Simulation summary

compound; space group; system; method; remark; result
LHO pyrochlore; -; Nb on the Hf site; DD-RSH-CAM; -; transition level below conduction band (-2/-3) 1.28 eV
monoclinic Ba4Ga2O7; P21/c, no. 14; Ba interstitial, in the growth limit that most favours this defect; r2SCAN with HSE06 band edges; further charges may be stable; "formation energy with Fermi level at valence band top (charge +2) -3.64 eV; formation energy with Fermi level at valence band top (charge 0) 4.32 eV"